DFT results

1. IrO2(OH) (space group C2/c): DFT (r2SCAN) V/N 8.9 A^3/atom